- H-terminated Si(110) (one H per surface Si atom), etch step (*Si)(*SiH)2SiH + H2O(g) + H2O(g) → (*Si)(*SiH)2Si(OH) + H2(g) + H2O(g) (H2O replacing H, with a second H2O as the proton's relay), A<sub>cell</sub> = 1.25 nm²: transition-state theory on HSE06-D3(BJ)//r2SCAN+rVV10 (remark: r2SCAN+rVV10 missed its lab check on barriers) log10 of the rate constant in s⁻¹ for reaction from the adsorbed state at 25 °C -13.1, log10 of the rate constant in s⁻¹ for reaction from the adsorbed state at 250 °C -3.7, log10 of the rate constant in s⁻¹ for reaction from the adsorbed state at 600 °C 1.2
- otherwise H-covered Si(001)-2×1, reaction GeH3* + H* → GeH2* + H2(g) (elimination from an adsorbed fragment; the group's H leaves with the other site's H) at neighbouring atoms of two dimers in one row (Ge-GeH3 and Ge-H), 2.36 nm² cell: transition-state theory on r2SCAN+rVV10 (remark: not checked against measurements) log10 of the rate constant in s⁻¹ at 400 °C -1.4, log10 of the rate constant in s⁻¹ at 600 °C 2.3, log10 of the rate constant in s⁻¹ at 800 °C 4.7, log10 of the rate constant in s⁻¹ at 1000 °C 6.3
- alpha-cristobalite SiO<sub>2</sub> (101) surface, single silanol coverage 4.9 /nm², reaction O-SiMe3* + SiCl4 → O-SiCl3* + SiMe3Cl (inhibitor's displacement; following O-H* + SiMe3(NMe2) → O-SiMe3* + HNMe2; the grafted Si is bonded to one O of the surface), in-plane supercell area 1.63 nm²: transition-state theory on ωB97M-V//r2SCAN+rVV10 with a CCSD(T) cluster correction (remark: not checked against measurements) log10 of the rate constant in s⁻¹ from the adsorbed state at 300 °C -15.8, log10 of the rate constant in s⁻¹ from the adsorbed state at 400 °C -12.0